Relaxed structures from a DFT study of Al substituting for Ta at the (10-11) twin boundary in WC-type TaN

They can include metastable forms and reference structures, such as a clean host or a free molecule. Learned potentials proposed many of the starting structures, and made any amorphous part.

A slab (128 N and 128 Ta atoms, net moment 0.4 μB), relaxed in r2SCAN with the first 32 atoms held:
256
Lattice="5.873 7.6913 0 -5.873 7.6913 0 0 0 42.07" pbc="T T F"
Ta -0.737 2.709 19.839
Ta -2.205 6.555 19.839
Ta 0.731 6.555 19.839
Ta 3.668 6.555 19.839
Ta -3.674 10.4 19.839
Ta -0.737 10.4 19.839
Ta 2.2 10.4 19.839
Ta 0.731 14.246 19.839
N -2.205 4.245 19.977
N 0.731 4.245 19.977
N -3.674 8.091 19.977
N -0.737 8.091 19.977
N 2.2 8.091 19.977
N 5.136 8.091 19.977
N -2.205 11.936 19.977
N 0.731 11.936 19.977
Ta -2.205 4.772 21.974
Ta 0.731 4.772 21.974
Ta -3.674 8.618 21.974
Ta -0.737 8.618 21.974
Ta 2.199 8.618 21.974
Ta 5.136 8.618 21.974
Ta -2.205 12.464 21.974
Ta 0.731 12.464 21.974
N -0.737 3.066 22.296
N 2.2 3.066 22.296
N -5.142 6.911 22.296
N -2.205 6.911 22.296
N 0.731 6.911 22.296
N 3.668 6.911 22.296
N -0.737 10.757 22.296
N 2.2 10.757 22.296
Ta -0.738 2.942 6.495
Ta 2.199 2.942 6.495
Ta -5.142 6.788 6.495
Ta -2.206 6.788 6.495
Ta 0.731 6.788 6.495
Ta 3.667 6.788 6.495
Ta -0.738 10.634 6.495
Ta 2.199 10.634 6.495
N -2.206 4.613 6.815
N 0.731 4.613 6.815
N -3.674 8.459 6.815
N -0.737 8.459 6.815
N 2.199 8.459 6.815
N 5.136 8.459 6.815
N -2.206 12.305 6.815
N 0.731 12.305 6.815
Ta 0.731 1.248 8.349
Ta -3.674 5.094 8.349
Ta -0.737 5.094 8.349
Ta 2.199 5.094 8.349
Ta -2.206 8.94 8.349
Ta 0.731 8.94 8.349
Ta 3.667 8.94 8.349
Ta -0.737 12.785 8.349
N -0.737 2.898 8.646
N 2.199 2.898 8.646
N -5.142 6.744 8.646
N -2.206 6.744 8.646
N 0.731 6.744 8.646
N 3.667 6.744 8.646
N -0.737 10.59 8.646
N 2.199 10.59 8.646
Ta -2.206 3.411 10.267
Ta 0.731 3.411 10.267
Ta -3.674 7.256 10.267
Ta -0.737 7.256 10.267
Ta 2.199 7.256 10.267
Ta 5.136 7.256 10.267
Ta -2.206 11.102 10.267
Ta 0.731 11.102 10.267
N 0.731 1.209 10.579
N -3.674 5.054 10.579
N -0.737 5.054 10.579
N 2.199 5.054 10.579
N -2.206 8.9 10.579
N 0.731 8.9 10.579
N 3.667 8.9 10.579
N -0.737 12.746 10.579
Ta -0.737 1.729 12.171
Ta -2.205 5.574 12.171
Ta 0.731 5.574 12.171
Ta 3.668 5.574 12.171
Ta -3.674 9.42 12.171
Ta -0.737 9.42 12.171
Ta 2.199 9.42 12.171
Ta 0.731 13.265 12.171
N -2.205 3.371 12.488
N 0.731 3.371 12.488
N -3.674 7.217 12.488
N -0.737 7.217 12.488
N 2.199 7.217 12.488
N 5.136 7.217 12.488
N -2.205 11.062 12.488
N 0.731 11.062 12.488
Ta -0.737 3.892 14.08
Ta 2.199 3.892 14.08
Ta -5.142 7.738 14.08
Ta -2.205 7.738 14.08
Ta 0.731 7.738 14.08
Ta 3.668 7.738 14.08
Ta -0.737 11.584 14.08
Ta 2.199 11.584 14.08
N -0.737 1.688 14.395
N -2.205 5.534 14.395
N 0.731 5.534 14.395
N 3.668 5.534 14.395
N -3.674 9.38 14.395
N -0.737 9.38 14.395
N 2.199 9.38 14.395
N 0.731 13.225 14.395
Ta 0.731 2.211 15.987
Ta -3.674 6.057 15.987
Ta -0.737 6.057 15.987
Ta 2.2 6.057 15.987
Ta -2.205 9.903 15.987
Ta 0.731 9.903 15.987
Ta 3.668 9.903 15.987
Ta -0.737 13.748 15.987
N -0.737 3.849 16.304
N 2.2 3.849 16.304
N -5.142 7.695 16.304
N -2.205 7.695 16.304
N 0.731 7.695 16.304
N 3.668 7.695 16.304
N -0.737 11.54 16.304
N 2.199 11.54 16.304
Ta -2.205 4.364 17.898
Ta 0.731 4.364 17.898
Ta -3.673 8.21 17.898
Ta -0.737 8.21 17.898
Ta 2.2 8.21 17.898
Ta 5.136 8.21 17.898
Ta -2.205 12.056 17.898
Ta 0.731 12.056 17.898
N 0.731 2.168 18.231
N -3.673 6.013 18.231
N -0.737 6.013 18.231
N 2.2 6.013 18.231
N -2.205 9.859 18.231
N 0.731 9.859 18.231
N 3.668 9.859 18.231
N -0.737 13.704 18.231
Ta 0.731 2.603 23.875
Ta -3.673 6.449 23.875
Ta -0.737 6.449 23.875
Ta 2.2 6.449 23.875
Ta -2.205 10.295 23.875
Ta 0.731 10.295 23.875
Ta 3.668 10.295 23.875
Ta -0.737 14.14 23.875
N -2.205 4.806 24.224
N 0.731 4.806 24.224
N 3.668 4.806 24.224
N -3.673 8.652 24.224
N -0.737 8.652 24.224
N 2.2 8.652 24.224
N 5.136 8.652 24.224
N 0.731 12.498 24.224
Ta -0.737 4.291 25.799
Ta 2.2 4.291 25.799
Ta -5.142 8.137 25.799
Ta -2.205 8.137 25.799
Ta 0.732 8.137 25.799
Ta 3.668 8.137 25.799
Ta -0.737 11.982 25.799
Ta 2.2 11.982 25.799
N 0.732 2.65 26.115
N -3.673 6.496 26.115
N -0.737 6.496 26.115
N 2.2 6.496 26.115
N -2.205 10.342 26.115
N 0.731 10.342 26.115
N 3.668 10.342 26.115
N -0.737 14.187 26.115
Ta -0.737 2.131 27.706
Ta -2.205 5.976 27.705
Ta 0.732 5.976 27.706
Ta 3.668 5.976 27.706
Ta -3.673 9.822 27.706
Ta -0.737 9.822 27.706
Ta 2.2 9.822 27.706
Ta 0.732 13.668 27.706
N -0.737 4.333 28.024
N 2.2 4.333 28.024
N -5.141 8.179 28.024
N -2.205 8.179 28.024
N 0.732 8.179 28.024
N 3.668 8.179 28.024
N -0.737 12.025 28.024
N 2.2 12.025 28.024
Ta -2.205 3.814 29.615
Ta 0.732 3.814 29.615
Ta -3.673 7.66 29.614
Ta -0.737 7.66 29.614
Ta 2.2 7.66 29.614
Ta 5.136 7.66 29.615
Ta -2.205 11.505 29.615
Ta 0.732 11.505 29.615
N -0.737 2.172 29.932
N -2.205 6.018 29.931
N 0.732 6.018 29.931
N 3.668 6.018 29.931
N -3.673 9.863 29.932
N -0.736 9.863 29.932
N 2.2 9.863 29.932
N 0.732 13.709 29.931
Ta 0.732 1.65 31.523
Ta -3.673 5.495 31.521
Ta -0.736 5.494 31.521
Ta 2.2 5.494 31.521
Ta -2.205 9.341 31.523
Ta 0.732 9.341 31.523
Ta 3.668 9.342 31.523
Ta -0.736 13.186 31.521
N -2.206 3.859 31.838
N 0.733 3.859 31.838
N -3.674 7.706 31.836
N -0.736 7.706 31.835
N 2.201 7.706 31.836
N 5.136 7.706 31.836
N -2.205 11.55 31.838
N 0.733 11.55 31.838
Ta -0.736 3.342 33.441
Ta 2.201 3.343 33.444
Ta -5.141 7.189 33.437
Ta -2.206 7.188 33.437
Ta 0.734 7.188 33.437
Ta 3.668 7.189 33.438
Ta -0.736 11.032 33.441
Ta 2.2 11.036 33.444
N -3.674 5.542 33.749
N -0.736 5.541 33.745
N 2.202 5.542 33.748
N -0.737 13.233 33.745
N 0.734 1.696 33.756
N -2.205 9.385 33.756
N 0.733 9.386 33.757
N 3.668 9.388 33.757
Ta -0.736 1.092 35.318
Ta -2.198 4.954 35.316
Ta 0.73 4.954 35.316
Ta 3.676 4.956 35.319
Ta -3.671 8.791 35.327
Ta -0.736 8.775 35.318
Ta 2.2 8.792 35.327
Ta 0.722 12.647 35.318
N -0.735 3.519 35.573
N 2.203 3.523 35.581
N -5.14 7.345 35.57
N -2.208 7.337 35.567
N 0.738 7.339 35.568
N 3.668 7.346 35.57
N -0.736 11.208 35.567
N 2.2 11.219 35.583

A slab (128 N and 128 Ta atoms, net moment 6.5 μB), relaxed in r2SCAN with the first 32 atoms held:
256
Lattice="5.873 7.6913 0 -5.873 7.6913 0 0 0 42.07" pbc="T T F"
Ta -0.737 2.709 19.839
Ta -2.205 6.555 19.839
Ta 0.731 6.555 19.839
Ta 3.668 6.555 19.839
Ta -3.673 10.4 19.839
Ta -0.737 10.4 19.839
Ta 2.2 10.4 19.839
Ta 0.731 14.246 19.839
N -2.205 4.245 19.977
N 0.731 4.245 19.977
N -3.673 8.09 19.977
N -0.737 8.091 19.977
N 2.2 8.091 19.977
N 5.136 8.091 19.977
N -2.205 11.936 19.977
N 0.731 11.936 19.977
Ta -2.205 4.773 21.974
Ta 0.731 4.772 21.974
Ta -3.673 8.618 21.974
Ta -0.737 8.618 21.974
Ta 2.2 8.618 21.974
Ta 5.136 8.618 21.974
Ta -2.205 12.463 21.974
Ta 0.731 12.464 21.974
N -0.737 3.066 22.296
N 2.2 3.066 22.296
N -5.142 6.912 22.296
N -2.205 6.911 22.296
N 0.731 6.911 22.296
N 3.668 6.912 22.296
N -0.737 10.757 22.296
N 2.2 10.757 22.296
Ta -0.737 2.939 6.499
Ta 2.199 2.938 6.499
Ta -5.142 6.784 6.499
Ta -2.205 6.784 6.499
Ta 0.731 6.784 6.499
Ta 3.667 6.784 6.499
Ta -0.737 10.629 6.499
Ta 2.199 10.63 6.499
N -2.205 4.612 6.813
N 0.731 4.612 6.813
N -3.674 8.457 6.813
N -0.737 8.457 6.814
N 2.2 8.457 6.813
N 5.136 8.458 6.813
N -2.206 12.303 6.813
N 0.731 12.303 6.813
Ta 0.731 1.247 8.35
Ta -3.674 5.093 8.35
Ta -0.737 5.093 8.35
Ta 2.199 5.093 8.35
Ta -2.206 8.938 8.35
Ta 0.731 8.938 8.35
Ta 3.668 8.938 8.349
Ta -0.737 12.784 8.35
N -0.737 2.897 8.646
N 2.199 2.897 8.647
N -5.142 6.743 8.647
N -2.205 6.743 8.647
N 0.731 6.743 8.647
N 3.668 6.743 8.646
N -0.737 10.588 8.647
N 2.2 10.589 8.647
Ta -2.205 3.41 10.267
Ta 0.731 3.41 10.267
Ta -3.674 7.256 10.267
Ta -0.737 7.255 10.267
Ta 2.2 7.256 10.267
Ta 5.136 7.256 10.267
Ta -2.205 11.101 10.267
Ta 0.731 11.101 10.267
N 0.731 1.208 10.579
N -3.674 5.053 10.579
N -0.737 5.053 10.579
N 2.199 5.053 10.579
N -2.205 8.899 10.579
N 0.731 8.899 10.579
N 3.668 8.899 10.579
N -0.737 12.745 10.579
Ta -0.737 1.729 12.171
Ta -2.205 5.574 12.171
Ta 0.731 5.574 12.171
Ta 3.668 5.574 12.171
Ta -3.674 9.42 12.171
Ta -0.737 9.42 12.171
Ta 2.2 9.42 12.171
Ta 0.731 13.266 12.171
N -2.205 3.371 12.488
N 0.731 3.371 12.488
N -3.673 7.217 12.488
N -0.737 7.216 12.488
N 2.2 7.217 12.488
N 5.136 7.217 12.488
N -2.205 11.062 12.488
N 0.731 11.062 12.488
Ta -0.737 3.893 14.08
Ta 2.2 3.893 14.08
Ta -5.142 7.738 14.08
Ta -2.205 7.738 14.08
Ta 0.731 7.738 14.08
Ta 3.668 7.738 14.08
Ta -0.737 11.584 14.08
Ta 2.2 11.584 14.08
N -0.737 1.688 14.395
N -2.205 5.534 14.395
N 0.731 5.534 14.395
N 3.668 5.534 14.395
N -3.673 9.38 14.395
N -0.737 9.38 14.395
N 2.2 9.38 14.395
N 0.731 13.225 14.395
Ta 0.731 2.211 15.987
Ta -3.673 6.057 15.987
Ta -0.737 6.057 15.987
Ta 2.2 6.057 15.987
Ta -2.205 9.903 15.987
Ta 0.732 9.903 15.987
Ta 3.668 9.903 15.987
Ta -0.737 13.748 15.987
N -0.737 3.849 16.303
N 2.2 3.849 16.303
N -5.142 7.695 16.303
N -2.205 7.695 16.303
N 0.731 7.695 16.303
N 3.668 7.695 16.303
N -0.737 11.54 16.303
N 2.2 11.54 16.303
Ta -2.205 4.364 17.898
Ta 0.731 4.364 17.898
Ta -3.673 8.21 17.898
Ta -0.737 8.21 17.898
Ta 2.2 8.21 17.898
Ta 5.136 8.21 17.898
Ta -2.205 12.056 17.898
Ta 0.731 12.056 17.898
N 0.732 2.167 18.23
N -3.673 6.013 18.23
N -0.737 6.013 18.23
N 2.2 6.013 18.23
N -2.205 9.859 18.23
N 0.731 9.859 18.23
N 3.668 9.859 18.23
N -0.737 13.705 18.23
Ta 0.732 2.603 23.875
Ta -3.673 6.449 23.875
Ta -0.737 6.449 23.875
Ta 2.2 6.449 23.875
Ta -2.205 10.295 23.875
Ta 0.731 10.295 23.875
Ta 3.668 10.295 23.875
Ta -0.737 14.14 23.875
N -2.205 4.807 24.223
N 0.731 4.806 24.223
N 3.668 4.807 24.223
N -3.673 8.652 24.223
N -0.737 8.652 24.223
N 2.2 8.652 24.223
N 5.136 8.652 24.223
N 0.731 12.498 24.223
Ta -0.737 4.291 25.799
Ta 2.2 4.291 25.799
Ta -5.141 8.137 25.799
Ta -2.205 8.137 25.799
Ta 0.732 8.137 25.799
Ta 3.668 8.137 25.799
Ta -0.737 11.983 25.799
Ta 2.2 11.983 25.799
N 0.732 2.65 26.114
N -3.673 6.496 26.114
N -0.737 6.496 26.114
N 2.2 6.496 26.114
N -2.205 10.342 26.114
N 0.732 10.342 26.114
N 3.668 10.342 26.114
N -0.737 14.187 26.114
Ta -0.737 2.131 27.705
Ta -2.205 5.976 27.705
Ta 0.732 5.976 27.705
Ta 3.668 5.976 27.705
Ta -3.673 9.822 27.705
Ta -0.737 9.822 27.705
Ta 2.2 9.822 27.705
Ta 0.732 13.668 27.705
N -0.737 4.333 28.024
N 2.2 4.333 28.024
N -5.141 8.179 28.024
N -2.205 8.179 28.024
N 0.732 8.179 28.024
N 3.668 8.179 28.024
N -0.737 12.025 28.024
N 2.2 12.025 28.024
Ta -2.205 3.814 29.614
Ta 0.732 3.814 29.614
Ta -3.673 7.66 29.614
Ta -0.736 7.66 29.614
Ta 2.2 7.66 29.614
Ta 5.137 7.66 29.614
Ta -2.205 11.505 29.614
Ta 0.732 11.505 29.614
N -0.736 2.172 29.932
N -2.205 6.018 29.931
N 0.732 6.018 29.931
N 3.669 6.018 29.931
N -3.673 9.863 29.931
N -0.736 9.863 29.931
N 2.2 9.863 29.932
N 0.732 13.709 29.931
Ta 0.732 1.65 31.523
Ta -3.673 5.495 31.521
Ta -0.736 5.495 31.52
Ta 2.201 5.495 31.521
Ta -2.204 9.341 31.523
Ta 0.732 9.341 31.523
Ta 3.668 9.342 31.523
Ta -0.736 13.186 31.521
N -2.205 3.859 31.838
N 0.733 3.859 31.838
N -3.673 7.706 31.836
N -0.736 7.706 31.835
N 2.201 7.706 31.836
N 5.137 7.707 31.836
N -2.205 11.55 31.838
N 0.733 11.55 31.838
Ta -0.736 3.342 33.44
Ta 2.202 3.344 33.444
Ta -5.14 7.189 33.438
Ta -2.206 7.188 33.436
Ta 0.735 7.188 33.437
Ta 3.668 7.189 33.438
Ta -0.736 11.032 33.441
Ta 2.2 11.036 33.444
N -3.674 5.543 33.748
N -0.735 5.541 33.745
N 2.202 5.542 33.748
N -0.736 13.233 33.745
N 0.734 1.696 33.756
N -2.204 9.385 33.756
N 0.733 9.386 33.757
N 3.668 9.388 33.756
Ta -0.736 1.094 35.318
Ta -2.198 4.954 35.316
Ta 0.73 4.953 35.316
Ta 3.677 4.956 35.318
Ta -3.67 8.791 35.326
Ta -0.735 8.775 35.318
Ta 2.2 8.792 35.327
Ta 0.723 12.647 35.318
N -0.735 3.518 35.572
N 2.203 3.522 35.58
N -5.14 7.347 35.571
N -2.208 7.337 35.567
N 0.738 7.338 35.567
N 3.669 7.347 35.57
N -0.735 11.208 35.567
N 2.2 11.219 35.583
